{"formula": "single adatom of Rh at a step of type A (square microfacet) on Cu(111)", "xc": "transition-state theory on PBEsol with r²SCAN+rVV10's prefactor", "remark": "the same calculation in r2SCAN+rVV10 missed its lab check on barriers; the adatom is metastable, as it's lower once it enters or rearranges the surface", "jump rate per path parallel to the step at its foot, 25 °C [s⁻¹]": 7500, "jump rate per path parallel to the step at its foot, 100 °C [s⁻¹]": 410000, "jump rate per path parallel to the step at its foot, 250 °C [s⁻¹]": 4e+07, "jump rate per path parallel to the step at its foot, 400 °C [s⁻¹]": 5.1e+08}